DFT results

IrTi [Cmmm, No. 65] by HISS -> theoretical band gap 0.00 eV [experimental value: IrTi (phase not stated): band gap = 0 eV (a metal, no gap)]
NiCo2W [I4/mmm, No. 139] by HISS -> theoretical band gap 0.00 eV